| compound | space group | system | method | remark | ⁹¹Zr quadrupole coupling constant C_Q [MHz] |
|---|---|---|---|---|---|
| monoclinic ZrO2 | P2_1/c | Zr-site Cr, charge -1, spin 3/2, about C1 symmetry, nucleus: Zr with 7 O at 2.05 to 2.31 Å, 3.3 Å from the atom with the most spin | PBEsol on HSE06 geometries | not checked against measurements | -28.1 |